compound	symmetry	system	method	remark	change in the relaxed work of separation per La atom (its segregation energy from the crystal to the new surface, negative if it embrittles) [eV]	relative change in the relaxed work of separation (from the pure crystal's) [%]
Ir	Fm-3m	cleavage through a sheet of La on Ir sites in the (111) plane, 3.91 La per nm² or 1 per 4 primitive cells of the plane, neutral cell, cut between atomic planes 2.22 Å apart	r2SCAN+rVV10 on r2SCAN geometries	the same calculation in r2SCAN missed its lab check; r2SCAN probably overstates the clean faces' magnetism	-4.31	-45.7